Simulation summary

We ran r2SCAN+rVV10 with HSE06 band edges on the kesterite-type Cu2ZnGeTe4(001)/cubic Si(100) heterointerface and found that its valence-band offset (Cu2ZnGeTe4 minus Si) is 0.329 eV and its conduction-band offset (Cu2ZnGeTe4 minus Si) is -0.397 eV.
When monoclinic Hf5O2 (space group C2/c, monoclinic) is calculated with r2SCAN meta-GGA, the compression modulus is 168 GPa.
We ran r2SCAN+rVV10 on cubic ZrO2(111) covered by hexagonal NbAu2(10-10) (remark: this method failed a lab check: work of separation) and found that its ideal work of separation is 1.98 J m⁻².
We ran r2SCAN+rVV10 on α-CaF2(111) covered by monoclinic BiS2(10-1) and found that its ideal work of separation is 0.369 J m⁻², its d_min (film–substrate) is 2.75 Å and its interface dipole (ID) is 0.556 eV.